First-principles data

P4/nmm BaHBr(101) on F-43m AlAs(110) | r²SCAN+rVV10 | W_sep: 0.724 J m⁻² | shortest film–substrate distance: 1.72 angstrom | interface dipole: -1.46 eV